Computed values

Calculations on trigonal NaLiNb$_2$Se$_4$ in P$\bar{3}$m1, trigonal with DFT-PBEsol yield a K$_0$ of 71 GPa.

Calculations on rhombohedral Cd$_3$Y$_2$O$_6$ in R3m, rhombohedral with MACE-MPA-0 (machine-learned potential) yield a K$_0$ of 105 GPa.

Calculations on tetragonal Ba$_3$GeSe$_4$ in P4/mmm, tetragonal with MACE-MPA-0 (machine-learned potential) yield a K$_0$ of 44 GPa.

With PET-OMat-S (machine-learned potential), we obtain for cubic SnAu in Pm$\bar{3}$m, cubic a K$_0$ of 73 GPa.

With MACE-MPA-0 (machine-learned potential), we obtain for MnNi4 in I4/m a K$_0$ of 171 GPa.

Calculations on monoclinic AgZnBi in C2/m, monoclinic with DFT-PBEsol yield a K$_0$ of 63 GPa.

Calculations on hexagonal Hf$_4$SnC$_2$As in P$\bar{6}$m2, hexagonal with MACE-MPA-0 (machine-learned potential) yield a K$_0$ of 161 GPa.

With PET-OMat-S (machine-learned potential), we obtain for hexagonal CaLaGdCu$_6$ in P6$_3$/mmc, hexagonal a K$_0$ of 63 GPa.